{"compound": "monoclinic HfO2", "space_group": "P21/c", "system": "interstitial B, net spin 0 μB at charge -1 and 1 μB at charge -2", "method": "HISS", "remark": "one charge is never the lowest (negative U); such values missed their lab check", "vertical photoionization energy (electron release from charge -2) [eV]": 2.38}